DFT results

PBEsol ΔSCF on r2SCAN geometries run on cubic GaAs, complex formed by a Ga-on-As antisite defect and substitutional Te on the As site (GaAs–TeAs), charge -1, atom: Te with 4 Ga at 2.64 to 2.74 Å, part of the defect (remark: such values missed their lab check, which had only other elements; one k-point can split like atoms by about 0.3 eV) finished: Te 3d BE shift referenced to the tellurium-on-arsenic defect with charge +1 = -0.54 eV